DFT results

1. pristine Cu(111), reaction Co(CO)3(NO) → Co(CO)2(NO)* + CO* at a full inhibitor layer of aniline (bound by aniline → C6H6N* + ½ H2; 5.4 per nm²), less one molecule per cell,, 1.48 nm² cell, gas at 10 Pa: transition-state theory on rev-vdW-DF2//r2SCAN+rVV10 (remark: not checked against measurements; the top may be a constrained point on the way into the layer; with estimated vibrations) Arrhenius activation energy of the reaction from the adsorbed state at 250 °C 1.75 eV, common logarithm of the forward reaction rate coefficient (per second, from the adsorbed state) at 250 °C -4.3, log10 of the reverse rate constant in s⁻¹ at 250 °C 10.5, log₁₀ of the forward reaction rate per surface site (s⁻¹) at 250 °C, back reaction ignored -15.5
2. pristine W(110), reaction Mo(MeCp)(CO)2(NO) → Mo(MeCp)(CO)2(NO)* (between the inhibitors; Mo(MeCp)(CO)2(NO) = dicarbonyl(methylcyclopentadienyl)(nitrosyl)molybdenum) at a full inhibitor layer of butanethiol (bound by BuSH → C4H9S* + ½ H2; 6.1 per nm²), less one molecule per cell,, 1.48 nm² cell, gas at 10 Pa: transition-state theory on optB88-vdW//r2SCAN+rVV10 (remark: not checked against measurements; from a constrained structure, not a true saddle; the reference layer relaxed to a lower form; the top may be a constrained point on the way into the layer; with estimated vibrations) Arrhenius activation energy of the reaction from the adsorbed state at 250 °C 1.58 eV, common logarithm of the forward reaction rate coefficient (per second, from the adsorbed state) at 250 °C -3.2, log10 of the reverse rate constant in s⁻¹ at 250 °C -6.6, log10 γ (γ = reaction probability per collision) at 250 °C -14.0
3. amorphous WO3 with 4.1 OH per nm² (a model of tungsten's native oxide), reaction O-H* + HfCl4 → O-HfCl3* + HCl at a full inhibitor layer of 3-hexyne (bound by hexyne + H* → C6H11*; 2.7 per nm²), 1.46 nm² cell, gas at 10 Pa: transition-state theory on rev-vdW-DF2//r2SCAN+rVV10 (remark: not checked against measurements; from a constrained structure, not a true saddle; one patch of a glass that a learned potential made; the products lie above the transition state; with estimated vibrations) Arrhenius activation energy of the reaction from the adsorbed state at 250 °C 1.09 eV, common logarithm of the forward reaction rate coefficient (per second, from the adsorbed state) at 250 °C 2.6, log10 γ (γ = reaction probability per collision) at 250 °C -11.9
4. a-HfO2 (6.7 OH/nm²), reaction O-H* + InMe3 → O-InMe2* + CH4 (InMe3 = trimethylindium) at a full inhibitor layer of butanethiol (bound by BuSH + OH* → C4H9S* + H2O; 3.3 per nm²), less one molecule per cell,, 1.19 nm² cell, gas at 10 Pa: transition-state theory on rev-vdW-DF2//r2SCAN+rVV10 (remark: not checked against measurements; one patch of a glass that a learned potential made; with estimated vibrations) Arrhenius activation energy of the reaction from the adsorbed state at 250 °C 0.68 eV, common logarithm of the forward reaction rate coefficient (per second, from the adsorbed state) at 250 °C 6.6, log10 of the reverse rate constant in s⁻¹ at 250 °C -3.2, kB T² d ln k_des/dT for the gaseous product at 250 °C 0.04 eV, 250 °C desorption rate constant of the gaseous product, as log10(k/s⁻¹) 12.5, log10 γ (γ = reaction probability per collision) at 250 °C -4.1